{"formula": "YTaO4", "sg": "P-4m2", "case": "at 6 GPa", "xc": "DFT (PBEsol)", "relative volume change [%]": -2.917}
{"formula": "Cs2PbHgBr6", "sg": "P4/mmm", "case": "pressurized to 1.5 GPa", "xc": "DFT (PBE)", "relative volume change [%]": -6.342}
{"formula": "Ni2In-type dicobalt germanide", "case": "pressurized to 8 GPa", "xc": "DFT (PBE)", "relative volume change [%]": -3.561}
{"formula": "GeSc2Se2Te2", "sg": "I-4m2", "case": "pressurized to 3 GPa", "xc": "DFT (PBEsol)", "relative volume change [%]": -4.527}
{"formula": "AgScF4", "sg": "P4/mmm", "case": "at 8 GPa", "xc": "DFT (PBEsol)", "relative volume change [%]": -10.34}
{"formula": "LiFeF4", "sg": "I41/amd", "case": "at 2.5 GPa", "xc": "DFT (PBE)", "remark": "not the ground state", "relative volume change [%]": -4.607}
{"formula": "CuSbOSe", "sg": "R3m", "case": "at 2 GPa", "xc": "DFT (PBEsol)", "relative volume change [%]": -2.460}
{"formula": "TlInSSe", "sg": "P4/mmm", "case": "at 2 GPa", "xc": "DFT (PBE)", "relative volume change [%]": -3.629}
{"formula": "Al3GaN4", "sg": "P3m1", "case": "pressurized to 4.5 GPa", "xc": "DFT (PBE)", "relative volume change [%]": -2.252}
{"formula": "CdSnMgO3", "sg": "P4mm", "case": "pressurized to 6 GPa", "xc": "PBE+D3(BJ)", "relative volume change [%]": -7.844}
{"formula": "LiHTa2O6", "sg": "R3", "case": "pressurized to 20 GPa", "xc": "DFT (PBE)", "relative volume change [%]": -9.393}
{"formula": "TiRuIrAl", "sg": "P4mm", "case": "pressurized to 3 GPa", "xc": "DFT (PBEsol)", "relative volume change [%]": -1.203}
{"formula": "NaZnCO3F", "sg": "P-6m2", "case": "pressurized to 4 GPa", "xc": "DFT (r2SCAN)", "relative volume change [%]": -4.062}
{"formula": "MgSnSTe", "sg": "P4/mmm", "case": "pressurized to 1.5 GPa", "xc": "DFT (PBE)", "relative volume change [%]": -2.821}
{"formula": "SnCdTe2", "sg": "P-6m2", "case": "pressurized to 6 GPa", "xc": "rev-vdW-DF2", "relative volume change [%]": -26.82}
{"formula": "Ba2BiTaO6", "sg": "P4/mmm", "case": "pressurized to 5 GPa", "xc": "DFT (r2SCAN)", "relative volume change [%]": -3.454}
{"formula": "B2NP", "sg": "P-6m2", "case": "pressurized to 1.5 GPa", "xc": "r2SCAN+rVV10", "relative volume change [%]": -4.580}
{"formula": "alpha-cristobalite silicon dioxide", "case": "pressurized to 6 GPa", "xc": "DFT (PBEsol)", "relative volume change [%]": -22.91}
{"formula": "Sr2HfTiO6", "sg": "P4/mmm", "case": "pressurized to 6 GPa", "xc": "DFT (PBEsol)", "relative volume change [%]": -3.094}
{"formula": "Pb2TiNbO6", "sg": "P4/mmm", "case": "at 2.5 GPa", "xc": "DFT (PBEsol)", "relative volume change [%]": -1.274}
{"formula": "NbW2MoS8", "sg": "P3m1", "case": "pressurized to 2 GPa", "xc": "PBE+D3(BJ)", "relative volume change [%]": -3.253}
{"formula": "ZrTa3Nb4N8", "sg": "P3m1", "case": "pressurized to 9 GPa", "xc": "DFT (r2SCAN)", "relative volume change [%]": -2.543}
{"formula": "GeTaCSn", "sg": "P3m1", "case": "pressurized to 4 GPa", "xc": "DFT (PBEsol)", "relative volume change [%]": -3.946}
{"formula": "SnZn3Te4", "sg": "P4/mmm", "case": "pressurized to 1 GPa", "xc": "DFT (r2SCAN)", "relative volume change [%]": -1.707}